formula, symmetry, case, functional, computed VBM–CBM gap [eV], experiment
MnCoSe2, "P-4m2, tetragonal", "2D form, 4L", PBEsol+DMFT, 0.0, -
Nb5W4, "I4/mmm, tetragonal", "(100) facet, 9.7 Å thick layer", r²SCAN+SOC, 0.0, -
RhTeBr, "P3m1, trigonal", -, MGGAC, 1.2, -
LaPdAuSn2, "P4/nmm, tetragonal", -, HSE06, 0.0, -
Pt2CuZn, "R-3m, rhombohedral", -, HSE06, 0.0, -
Y4In3GaAl8, "I4/mmm, tetragonal", -, PBEsol, 0.0, -
B2NP, "Pmn21, orthorhombic", -, GW (G₀W₀@PBEsol), 0.9, -
TaW6, I4/mmm, "(100) surface, 7.9 Å film", HSE03, 0.0, -
La2Se3, R-3c, "(0001) surface, 6.5 Å film", HSE06, 2.6, bulk La2Se3 (I-43d): band gap 2.3 eV
Cs2TaBr2I4, C2/m, -, r2SCAN, 0.0, -
TaSn2S2Se4, "C2/m, monoclinic", "2D form, 2L", HSE06+D3(BJ), 0.0, -
Y2RhNiAl, -, "(100) slab, thickness t ≈ 8 Å (ordered-cell indices), Ga substitution at the outermost Al sites", HSE06, 0.0, -
TiVO4, "C2221, orthorhombic", "(110) facet, 13.8 Å thick layer", HSE06, 1.4, -
LaAlGeO5, "C2/c, monoclinic", -, RS-DDH, 6.3, -
CoAsS, "Pmn21, orthorhombic", "(010) facet, 13.6 Å thick layer", HSE06, 0.0, "bulk CoAsS (cobaltite, Pca21): band gap 0.6 eV (298 K)"
Mg2Cd3Se4Te, "Cm, monoclinic", -, PBEsol, 0.7, -
Sc5IrZn4, P4/mmm, "(110) surface, 9.3 Å film", HSE06, 0.0, -
Ti2Cr2C3N, "R-3m, rhombohedral", -, HISS, 0.0, -
Co3Pt4Cu, P4/mmm, -, r²SCAN+rVV10, 0.0, -
CoCuSn4, P4/mmm, -, LDA, 0.0, -
SnReS4, "Pmma, orthorhombic", -, r²SCAN+rVV10, 0.0, -
FeNi5, "Cmmm, orthorhombic", "(010) facet, 15.6 Å thick layer", HSE06, 0.0, -
Mg2CdSe3, "Cc, monoclinic", "(010) facet, 12.7 Å thick layer", N12-SX, 3.2, -
HfCoSi, Pnma, "(001) surface, 14.0 Å film", r²SCAN+rVV10+SOC, 0.0, -